| Formula | Space group | System | Theory | Result |
|---|---|---|---|---|
| AlN | P63mc | wurtzite structure, in compression along [10-10], other stresses relaxed | DFT-r2SCAN | strain perpendicular to both the compression axis and [-12-10] at 0.8% axial shortening 0.1 %; strain perpendicular to both the compression axis and [-12-10] at 2% axial shortening 0.4 %; strain perpendicular to both the compression axis and [-12-10] at 4% axial shortening 0.6 %; strain perpendicular to both the compression axis and [-12-10] at 6% axial shortening 0.8 %; strain perpendicular to both the compression axis and [-12-10] at 8% axial shortening 1.0 %; strain perpendicular to both the compression axis and [-12-10] at 10% axial shortening 0.9 % |
| C | Fd-3m | under a constant hydrostatic tension of 2 GPa, in tension along [111], other stresses relaxed, stress and strain counted from the hydrostatic state | DFT-r2SCAN | [1-10] lateral strain at a longitudinal tensile strain of 13.8% -0.5 %; [1-10] lateral strain at a longitudinal tensile strain of 15% -0.8 % |